Computed values

We ran RPBE ΔSCF on r2SCAN+rVV10 geometries on a surface Pt atom (bonded to 9 Pt, and to 2 Si of the adsorbate; 0.2 Å above the adsorbate-free surface's top heavy atom) beside reacted Si2H6 (split into 2 × SiH (on Pt) and 4 × H (on Pt)) on clean Pt(111) (surface coverage 0.94 nm⁻²) (remark: its lab check passed, but had no case like this; other products may be lower) and found that its Pt 4f7/2 core-level binding energy relative to E_F (calibrated against one experimental peak) is 71.97 eV and its ΔE_B(Pt 4f7/2) relative to the substrate line is 0.90 eV.